## Sc2NiIn2Sn4 (space group Cmmm), (100) surface, 4.2 Å film
PET-MAD-S 1.6 (machine-learned potential) results
surface energy γ: 0.92 J/m2

## W5Ta (space group C2/m), (100) surface plane, thickness t = 19.0 Å
BEEF-vdW results
remark: doubtful: it includes the strain energy of another functional's geometry
surface energy γ: 4.20 J/m2

## Hg2Cd3S3Se2 (space group C2), (100) surface plane, thickness t = 9.4 Å
PBEsol results
surface energy γ: 0.54 J/m2

## GaAuZr (space group Pnma), (010) surface plane, thickness t = 8.0 Å
N12 results
remark: doubtful: it includes the strain energy of another functional's geometry
surface energy γ: 2.01 J/m2

## PtTa5 (space group C2/m), (100) surface plane, thickness t = 19.3 Å
HISS results
remark: doubtful: it includes the strain energy of another functional's geometry
surface energy γ: 3.94 J/m2

## Zr8CN2 (space group C2/m), (010) surface plane, thickness t = 3.8 Å
PBEsol results
surface energy γ: 2.03 J/m2

## YKTe2 (space group R-3m), (10-10) surface plane, thickness t = 12.8 Å
LDA results
remark: doubtful: it includes the strain energy of another functional's geometry
surface energy γ: 0.99 J/m2

## Ti3Co2Al (space group P4/mmm), (110) surface, 8.0 Å film
MACE-MPA-0 (machine-learned potential) results
surface energy γ: 1.82 J/m2